DFT results

According to r2SCAN meta-GGA, an O atom (bonded to 1 In, 1 Ga and 1 Zn; 3.69 Å from the defect) at an O vacancy (charge +2; the missing O was bonded to 1 In, 1 Ga and 1 Zn; nearest metals In at 2.5 Å, Zn at 2.7 Å, Ga at 2.8 Å, Zn at 3.0 Å and In at 3.1 Å) in reduced-density amorphous InGaZnO₄ (ρ = 5.24 g cm⁻³) (remark: not checked against measurements; a learned potential made the glass; without the cell's charged background, about 0.2 eV higher per unit of positive charge; with the core hole its sign may differ) has an initial-state O 1s binding-energy shift (relative to its element's mean in the defect-free film) of 0.34 eV and an initial-state O 1s binding-energy shift (relative to the same atom without the defect) of -0.05 eV.